First-principles data

When a Fe-for-Co substitution (14-fold site) in Co5Al6 in C2/m (1 out of 15) is calculated with r2SCAN meta-GGA, the lattice constant a is 6.857 Å, the lattice constant b is 11.99 Å, the lattice constant c is 4.001 Å, the mean distance from the doped site to its 14 nearest neighbours is 2.606 Å and the change in volume per atom is 0.168 %. We ran r2SCAN meta-GGA on ZrPtPd2 in P4/mmm and found that its lattice constant a is 3.986 Å, its lattice constant c is 4.046 Å, its density is 12.90 g/cm³, its mean distance to the nearest neighbour is 2.818 Å and its mean distance from Zr to its 12 nearest neighbours is 2.833 Å. When MnIr3 in I4/mmm is calculated with r2SCAN meta-GGA, the lattice constant a is 3.816 Å and the lattice constant c is 7.664 Å. We ran DFT (PBEsol) on a (110) film of Ru2CoCuAl4 (about 8 Å thick) and found that its lattice constant a is 4.212 Å, its lattice constant b is 11.43 Å, its mean distance to the nearest neighbour is 2.476 Å and its height between the outermost atoms is 6.473 Å. When Ru substituting for Ag in Ag2ZnSnS4 in I-42m (1 in 10) is calculated with r2SCAN meta-GGA, the lattice constant a is 5.490 Å, the lattice constant c is 12.09 Å, the mean distance from the doped site to its 4 nearest neighbours is 2.393 Å and the change in volume per atom is -0.615 %. When VSn4S5Se5 in P3m1 is calculated with rVV10, the lattice constant a is 3.774 Å and the lattice constant c is 29.44 Å. When a Sb-for-W substitution in calcium tungstate in I41/a (12.5% Sb doping) is calculated with r2SCAN meta-GGA, the lattice constant a is 5.248 Å, the lattice constant c is 11.31 Å, the mean distance from the doped site to its 4 nearest neighbours is 1.892 Å and the change in volume per atom is -0.130 %. We ran r2SCAN meta-GGA on a S-for-Te substitution (next to 3 Sb) in a sheet of ScSbSe2Te (1 out of 6) and found that its lattice constant a is 3.980 Å, its lattice constant b is 10.78 Å, its height between the outermost atoms is 7.004 Å, its mean distance from the doped site to its 3 nearest neighbours is 2.629 Å and its change in area per atom is -1.186 %. When a Co-for-Pt substitution (next to 3 Pt and 3 Te) in mitrofanovite Pt3Te4 in R-3m (1 out of 12) is calculated with r2SCAN meta-GGA, the lattice constant a is 3.998 Å, the lattice constant c is 36.77 Å, the mean distance from the doped site to its 6 nearest neighbours is 2.564 Å and the change in volume per atom is -1.004 %. When a Ni-for-Pt substitution in Fe3Pt in Pm-3n (1 out of 8) is calculated with DFT (PBEsol), the lattice constant a is 4.634 Å, the mean distance from the doped site to its 12 nearest neighbours is 2.526 Å and the change in volume per atom is -1.386 %. When Nb at a substitutional site (11-fold site) in omega-phase titanium (1 out of 48) is calculated with r2SCAN meta-GGA, the lattice constant a is 4.574 Å, the lattice constant c is 2.821 Å, the mean distance from the doped site to its 11 nearest neighbours is 2.881 Å and the change in volume per atom is 0.173 %. We ran r2SCAN meta-GGA on Y3PtAl3Si2 in P-62m and found that its lattice constant a is 6.888 Å and its lattice constant c is 4.236 Å. When an Ag-for-Ni substitution (site 6 of 7) in Co6Ni7Cu in P3m1 (14.3% Ag doping) is calculated with DFT (PBEsol), the lattice constant a is 2.499 Å, the lattice constant c is 28.41 Å, the mean distance from the doped site to its 12 nearest neighbours is 2.623 Å and the change in volume per atom is 4.985 %. We ran HSE06 hybrid DFT on CsBr2 in I4/mmm and found that its lattice constant a is 5.059 Å, its lattice constant c is 22.75 Å, its density is 3.339 g/cm³, its mean distance to the nearest neighbour is 3.009 Å and its shortest distance between two atoms is 2.406 Å. We ran r2SCAN meta-GGA on YTaN2O in Pmc21 and found that its lattice constant a is 3.664 Å, its lattice constant b is 6.147 Å and its lattice constant c is 5.783 Å. We ran r2SCAN meta-GGA on a Be-for-Al substitution in Ga3AlP2As2 in P-4m2 (1 out of 4) and found that its lattice constant a is 3.903 Å, its lattice constant c is 11.11 Å, its mean distance from the doped site to its 4 nearest neighbours is 2.229 Å and its change in volume per atom is -1.763 %. When a Hf-for-Sc substitution in Sc3Pd2In4 in P3 (1 out of 9) is calculated with r2SCAN meta-GGA, the lattice constant a is 7.686 Å, the lattice constant c is 3.591 Å, the mean distance from the doped site to its 13 nearest neighbours is 3.166 Å and the change in volume per atom is -0.056 %. We ran r2SCAN meta-GGA on BaPbOsO6 in C2 and found that its lattice constant a is 5.688 Å, its lattice constant b is 9.845 Å, its lattice constant c is 5.454 Å, its density is 6.859 g/cm³, its mean distance to the nearest neighbour is 2.023 Å and its mean distance from Pb to its 6 nearest neighbours is 2.323 Å. We ran HSE06 hybrid DFT on a Co-for-Sn substitution in Sr2PbO4-type cadmium stannate (1 out of 4) and found that its lattice constant a is 5.532 Å, its lattice constant b is 9.884 Å, its lattice constant c is 3.147 Å, its mean distance from the doped site to its 6 nearest neighbours is 1.918 Å and its change in volume per atom is -2.958 %. We ran r2SCAN meta-GGA on TiWAl6 in C2/m and found that its lattice constant a is 9.204 Å, its lattice constant b is 3.782 Å and its lattice constant c is 7.618 Å. We ran HSE06 hybrid DFT on a S-for-O substitution (next to 4 Al) in calcium titanate-type magnesium aluminate (6.25% S doping) and found that its lattice constant a is 2.873 Å, its lattice constant b is 9.477 Å, its lattice constant c is 9.419 Å, its mean distance from the doped site to its 4 nearest neighbours is 2.220 Å and its change in volume per atom is 7.809 %. When MgMnBi2S4Br2 in C2/m is calculated with r2SCAN meta-GGA (remark: not the ground state), the lattice constant a is 12.73 Å, the lattice constant b is 3.930 Å and the lattice constant c is 9.573 Å. When AgHg2GaSe4 in I-42m is calculated with r2SCAN meta-GGA, the lattice constant a is 6.096 Å, the lattice constant c is 11.72 Å, the density is 6.823 g/cm³, the mean distance to the nearest neighbour is 2.518 Å and the mean distance from Se to its 4 nearest neighbours is 2.610 Å. We ran r2SCAN meta-GGA on a P-for-Se substitution in Cd2Zn2S3Se in P2 (1 out of 4) and found that its lattice constant a is 7.991 Å, its lattice constant b is 5.691 Å, its lattice constant c is 8.972 Å, its mean distance from the doped site to its 4 nearest neighbours is 2.398 Å and its change in volume per atom is -0.816 %. When AcFBrI in R3m is calculated with r2SCAN+D3(BJ), the lattice constant a is 4.401 Å, the lattice constant c is 22.52 Å, the density is 5.970 g/cm³, the mean distance to the nearest neighbour is 2.927 Å and the mean spacing of the layers is 7.508 Å. We ran r2SCAN meta-GGA on Sn substituting for Al in Ba2Mg3Al in R-3m (1 in 4) and found that its lattice constant a is 6.410 Å, its lattice constant c is 15.99 Å, its mean distance from the doped site to its 6 nearest neighbours is 3.299 Å and its change in volume per atom is 0.407 %. We ran r2SCAN meta-GGA on Fe2Co in I4/mmm and found that its lattice constant a is 2.830 Å and its lattice constant c is 8.626 Å. When S substituting for Se in AgCu2MnSe4 in I-42m (25% S) is calculated with DFT (PBEsol), the lattice constant a is 5.544 Å, the lattice constant c is 10.52 Å, the mean distance from the doped site to its 4 nearest neighbours is 2.261 Å and the change in volume per atom is -4.041 %. We ran r2SCAN meta-GGA on Ba4MgIn in P4/mmm and found that its lattice constant a is 4.347 Å, its lattice constant c is 15.63 Å, its density is 3.871 g/cm³, its mean distance to the nearest neighbour is 3.693 Å and its shortest distance between two atoms is 3.646 Å. When a (100) thin film of Y2Pd2In (~8 Å thick) is calculated with DFT (PBEsol), the lattice constant a is 3.630 Å, the lattice constant b is 7.663 Å, the mean distance to the nearest neighbour is 2.826 Å and the height between the outermost atoms is 6.081 Å. When Ti6NbMoC4 in R3m is calculated with r2SCAN meta-GGA, the lattice constant a is 6.080 Å and the lattice constant c is 14.78 Å. We ran r2SCAN+rVV10 on a Br-for-Se substitution (site 1 of 3) in Nb2W2S5Se3 in P1 (1 out of 6) and found that its lattice constant a is 3.300 Å, its lattice constant b is 5.714 Å, its lattice constant c is 12.83 Å, its mean distance from the doped site to its 3 nearest neighbours is 2.604 Å and its change in volume per atom is -1.588 %.